First-principles data

DFT (r2SCAN) predicts that BaY2Ge3O10 in P21/m has a square root of the a-axis mean-square displacement of Ge at 298 K of 0.071 Å, an rms displacement u_rms of Ge along [010] at T = 298 K of 0.080 Å, a square root of the c-axis mean-square displacement (MSD) of Ge at 298 K of 0.071 Å, a square root of the a-axis mean-square displacement of O at 298 K of 0.097 Å, an rms displacement u_rms of O along [010] at T = 298 K of 0.105 Å and a square root of the c-axis mean-square displacement (MSD) of O at 298 K of 0.102 Å.
DFT (r2SCAN) predicts that GaTaO4 in C2/m has a square root of the a-axis mean-square displacement of Ga at 298 K of 0.067 Å, an rms displacement u_rms of Ga along [010] at T = 298 K of 0.066 Å, a square root of the c-axis mean-square displacement (MSD) of Ga at 298 K of 0.061 Å, a square root of the a-axis mean-square displacement of Ta at 298 K of 0.060 Å, an rms displacement u_rms of Ta along [010] at T = 298 K of 0.052 Å and a square root of the c-axis mean-square displacement (MSD) of Ta at 298 K of 0.056 Å.
DFT (r2SCAN) gives As3Sc4Te in Cmmm a square root of the a-axis mean-square displacement of Te at 298 K of 0.075 Å, an rms displacement u_rms of Te along [010] at T = 298 K of 0.075 Å and a square root of the c-axis mean-square displacement (MSD) of Te at 298 K of 0.078 Å.
DFT (r2SCAN) predicts that CaOSZn in Pnma has a square root of the a-axis mean-square displacement of O at 298 K of 0.089 Å, an rms displacement u_rms of O along [010] at T = 298 K of 0.093 Å, a square root of the c-axis mean-square displacement (MSD) of O at 298 K of 0.087 Å, a square root of the a-axis mean-square displacement of S at 298 K of 0.087 Å, an rms displacement u_rms of S along [010] at T = 298 K of 0.084 Å and a square root of the c-axis mean-square displacement (MSD) of S at 298 K of 0.093 Å.
r²SCAN+rVV10 predicts that Eu2IP in R-3m has a square root of the c-axis mean-square displacement (MSD) of Eu at 298 K of 0.101 Å, a square root of the mean-square displacement (MSD) of Eu along an axis normal to c at 298 K of 0.101 Å, a square root of the c-axis mean-square displacement (MSD) of P at 298 K of 0.109 Å, a square root of the mean-square displacement (MSD) of P along an axis normal to c at 298 K of 0.095 Å, a square root of the c-axis mean-square displacement (MSD) of I at 298 K of 0.105 Å and a square root of the mean-square displacement (MSD) of I along an axis normal to c at 298 K of 0.116 Å.
r²SCAN+U predicts that B2Ba2CoO6 in C2/m has a square root of the a-axis mean-square displacement of B at 298 K of 0.081 Å, an rms displacement u_rms of B along [010] at T = 298 K of 0.077 Å, a square root of the c-axis mean-square displacement (MSD) of B at 298 K of 0.089 Å, a square root of the a-axis mean-square displacement of O at 298 K of 0.088 Å, an rms displacement u_rms of O along [010] at T = 298 K of 0.084 Å and a square root of the c-axis mean-square displacement (MSD) of O at 298 K of 0.123 Å.
r²SCAN+U predicts that F6FeLiMn in P321 has a square root of the c-axis mean-square displacement (MSD) of Li at 298 K of 0.139 Å, a square root of the mean-square displacement (MSD) of Li along an axis normal to c at 298 K of 0.131 Å, a square root of the c-axis mean-square displacement (MSD) of Mn at 298 K of 0.091 Å, a square root of the mean-square displacement (MSD) of Mn along an axis normal to c at 298 K of 0.094 Å, a square root of the c-axis mean-square displacement (MSD) of Fe at 298 K of 0.094 Å and a square root of the mean-square displacement (MSD) of Fe along an axis normal to c at 298 K of 0.085 Å.
DFT (r2SCAN) gives Cu4K2Se9Y4 in C2/m a square root of the a-axis mean-square displacement of K at 298 K of 0.143 Å, an rms displacement u_rms of K along [010] at T = 298 K of 0.129 Å, a square root of the c-axis mean-square displacement (MSD) of K at 298 K of 0.171 Å, a square root of the a-axis mean-square displacement of Y at 298 K of 0.097 Å, an rms displacement u_rms of Y along [010] at T = 298 K of 0.086 Å and a square root of the c-axis mean-square displacement (MSD) of Y at 298 K of 0.092 Å.
r²SCAN+rVV10 gives UO2(O2)·4H2O in C2/c a square root of the a-axis mean-square displacement of U at 298 K of 0.099 Å, an rms displacement u_rms of U along [010] at T = 298 K of 0.133 Å, a square root of the c-axis mean-square displacement (MSD) of U at 298 K of 0.079 Å, a square root of the a-axis mean-square displacement of O at 298 K of 0.126 Å, an rms displacement u_rms of O along [010] at T = 298 K of 0.179 Å and a square root of the c-axis mean-square displacement (MSD) of O at 298 K of 0.124 Å.
DFT (r2SCAN) predicts that CuLaO8W2 in P-1 has a square root of the a-axis mean-square displacement of W at 298 K of 0.068 Å, an rms displacement u_rms of W along [010] at T = 298 K of 0.070 Å, a square root of the c-axis mean-square displacement (MSD) of W at 298 K of 0.076 Å, a square root of the a-axis mean-square displacement of O at 298 K of 0.092 Å, an rms displacement u_rms of O along [010] at T = 298 K of 0.097 Å and a square root of the c-axis mean-square displacement (MSD) of O at 298 K of 0.102 Å.
r²SCAN+U predicts that LaNiO2(O2) in P-1 has a square root of the a-axis mean-square displacement of La at 298 K of 0.073 Å, an rms displacement u_rms of La along [010] at T = 298 K of 0.082 Å, a square root of the c-axis mean-square displacement (MSD) of La at 298 K of 0.082 Å, a square root of the a-axis mean-square displacement of Ni at 298 K of 0.088 Å, an rms displacement u_rms of Ni along [010] at T = 298 K of 0.089 Å and a square root of the c-axis mean-square displacement (MSD) of Ni at 298 K of 0.071 Å.
r²SCAN+U predicts that NdO3V in P-1 has a square root of the a-axis mean-square displacement of Nd at 298 K of 0.069 Å, an rms displacement u_rms of Nd along [010] at T = 298 K of 0.069 Å, a square root of the c-axis mean-square displacement (MSD) of Nd at 298 K of 0.067 Å, a square root of the a-axis mean-square displacement of V at 298 K of 0.057 Å, an rms displacement u_rms of V along [010] at T = 298 K of 0.057 Å and a square root of the c-axis mean-square displacement (MSD) of V at 298 K of 0.055 Å.
DFT (r2SCAN) predicts that CaZnSbF in P4/nmm has a square root of the c-axis mean-square displacement (MSD) of Ca at 298 K of 0.131 Å, a square root of the mean-square displacement (MSD) of Ca along an axis normal to c at 298 K of 0.114 Å, a square root of the c-axis mean-square displacement (MSD) of Zn at 298 K of 0.146 Å, a square root of the mean-square displacement (MSD) of Zn along an axis normal to c at 298 K of 0.126 Å, a square root of the c-axis mean-square displacement (MSD) of Sb at 298 K of 0.117 Å and a square root of the mean-square displacement (MSD) of Sb along an axis normal to c at 298 K of 0.115 Å.
DFT (r2SCAN) gives Al3Ir in P63/mmc a square root of the c-axis mean-square displacement (MSD) of Ir at 298 K of 0.059 Å, a square root of the mean-square displacement (MSD) of Ir along an axis normal to c at 298 K of 0.068 Å, a square root of the c-axis mean-square displacement (MSD) of Al at 298 K of 0.083 Å and a square root of the mean-square displacement (MSD) of Al along an axis normal to c at 298 K of 0.083 Å.
DFT (r2SCAN) gives AlCa2O6Ta in P21/c a square root of the a-axis mean-square displacement of Ta at 298 K of 0.051 Å, an rms displacement u_rms of Ta along [010] at T = 298 K of 0.051 Å, a square root of the c-axis mean-square displacement (MSD) of Ta at 298 K of 0.050 Å, a square root of the a-axis mean-square displacement of O at 298 K of 0.073 Å, an rms displacement u_rms of O along [010] at T = 298 K of 0.075 Å and a square root of the c-axis mean-square displacement (MSD) of O at 298 K of 0.074 Å.
r²SCAN+rVV10 gives MnP2Rb2S6 in P21/c a square root of the a-axis mean-square displacement of Rb at 298 K of 0.190 Å, an rms displacement u_rms of Rb along [010] at T = 298 K of 0.174 Å, a square root of the c-axis mean-square displacement (MSD) of Rb at 298 K of 0.161 Å, a square root of the a-axis mean-square displacement of Mn at 298 K of 0.107 Å, an rms displacement u_rms of Mn along [010] at T = 298 K of 0.162 Å and a square root of the c-axis mean-square displacement (MSD) of Mn at 298 K of 0.138 Å.